PET-OMat-S (machine-learned potential) predicts that TiWCr₂N₂ in P4mm (remark: without LO-TO splitting) has a highest optical phonon frequency at Γ of 605 cm^-1.

PET-OMAD-S (machine-learned potential) predicts that Ta₄W₃ in Cm (remark: without LO-TO splitting) has a highest optical phonon frequency at Γ of 192 cm^-1.

SevenNet-l3i5 (machine-learned potential) predicts that Sc₂FeC₂ in C2/m (remark: without LO-TO splitting) has a highest optical phonon frequency at Γ of 676 cm^-1.

DFT (PBEsol) predicts that In₄GaPAs₄ in Cm (remark: without LO-TO splitting) has a highest optical phonon frequency at Γ of 330 cm^-1.

DFT (PBEsol) gives GdCuO2 in R-3m (remark: without LO-TO splitting) a highest optical phonon frequency at Γ of 666 cm^-1.

MACE-MPA-0 (machine-learned potential) predicts that SrAuAg in P6̄m2 (remark: without LO-TO splitting) has a highest optical phonon frequency at Γ of 130 cm^-1.

r2SCAN meta-GGA gives Au₃Sn₂Sb₂ in C2/m (remark: without LO-TO splitting) a highest optical phonon frequency at Γ of 152 cm^-1.

DFT (PBEsol) predicts that SrRh₂Zn₂ in I4/mmm (remark: without LO-TO splitting) has a highest optical phonon frequency at Γ of 224 cm^-1.

DFT (PBEsol) predicts that Ta₁₀Nb₃ in P1̄ (remark: without LO-TO splitting) has a highest optical phonon frequency at Γ of 189 cm^-1.

PET-MAD-S 1.6 (machine-learned potential) predicts that AgGeSiP3 in Cm (remark: without LO-TO splitting) has a highest optical phonon frequency at Γ of 483 cm^-1.

DFT (PBEsol) predicts that Y₃Sc₂ in R3̄m (remark: without LO-TO splitting) has a highest optical phonon frequency at Γ of 172 cm^-1.

MACE-MPA-0+D3(BJ) (machine-learned potential) predicts that GaAl4N2P3 in I-4m2 (remark: without LO-TO splitting) has a highest optical phonon frequency at Γ of 544 cm^-1.

PET-MAD-S 1.6 (machine-learned potential) predicts that Mg3RhAg2 in P4/mmm (remark: without LO-TO splitting) has a highest optical phonon frequency at Γ of 323 cm^-1.

EAM (force field) gives Ag4Al in I4/m (remark: without LO-TO splitting) a highest optical phonon frequency at Γ of 228 cm^-1.

rVV10 gives LaFAt2 in R3m (remark: without LO-TO splitting) a highest optical phonon frequency at Γ of 244 cm^-1.

DFT (PBEsol) predicts that MgIrGe in P4/nmm (remark: without LO-TO splitting) has a highest optical phonon frequency at Γ of 311 cm^-1.